Calculated properties

## AlCuAg (space group I4mm)
HSE06 results
remark: without LO-TO splitting
highest Γ-point phonon frequency: 244 1/cm

## Nb2Mg3O8 (space group C2/m), -3% uniaxial strain along [001]
PBEsol results
lowest zone-center optical phonon frequency (negative if imaginary): 119.1 1/cm

## TiTaC2 (space group Pmmn)
r²SCAN results
density of states within about 0.2 eV of the Fermi energy: 0.267 states/eV per atom

## PbZrBa2O6 (space group Fm-3m), -1% uniaxial strain along [111]
MS0 results
theoretical smallest valence-to-conduction band gap at the same k-point: 2.615 eV

## KHS (potassium hydrosulfide) (space group P2_1/m), -2.4% biaxial strain in the (001) plane
r²SCAN results
remark: without LO-TO splitting
highest Γ-point phonon frequency: 2652 1/cm

## MnCuGa (space group P63/mmc), +0.8% biaxial strain in the (11-20) plane
PBEsol results
lowest zone-center optical phonon frequency (negative if imaginary): 66.25 1/cm

## NbSi4C5 (space group I-4m2)
PBEsol results
heat of formation: -0.05 eV/atom

## Cd3BeTe4 (space group Amm2)
HSE06 results
heat of formation: -0.50 eV/atom

## SnHgYb (space group P6_3mc), -1% biaxial strain in the (0001) plane
r²SCAN results
average volume per atom: 25.4 A^3/atom

## Y2O2ClI (space group P4mm)
r²SCAN results
D_calc: 4.812 g/cc
mean nearest-neighbor separation: 2.560 Å
a: 3.871 Å
c-axis lattice parameter: 8.572 Å
mean bond length between the Y site and its 4 nearest neighbours: 2.233 Å

## Sn3SSeTe (space group P3m1)
PET-OMat-S (machine-learned potential) results
average volume per atom: 28.8 A^3/atom

## Ga2InSb3 (space group C222_1)
r²SCAN results
remark: without LO-TO splitting
highest Γ-point phonon frequency: 215 1/cm

## MgLiCsO2 (space group C2/m)
HSE06 results
D_calc: 4.231 g/cc
mean nearest-neighbor separation: 2.187 Å
a: 10.91 Å
length of lattice vector b: 3.478 Å
c-axis lattice parameter: 8.910 Å
β (conventional cell): 114.4 deg

## V2MoCu (space group Fm-3m)
r²SCAN results
average volume per atom: 13.5 A^3/atom

## Ta2GeSi3 (space group C2)
PBEsol results
heat of formation: -0.46 eV/atom

## Sr4SnPbO8 (space group C2/m)
PBEsol results
mean bond length between the Pb site and its 6 nearest neighbours: 2.157 Å